First-principles data

Crystal; Case; Theory; Remark; net unpaired spin on all arsenic atoms combined [electrons]; net unpaired spin on all silicon atoms combined [electrons]; net unpaired spin on all zinc atoms combined [electrons]
diamond cubic silicon; arsenic substitutional adjacent to a zinc substitutional, +1 charge state, spin-1, near-C_3v symmetry; r²SCAN on HSE06 geometries; "the ground state is unsure; probably depends on the cell's size"; 0.01; 1.81; 0.18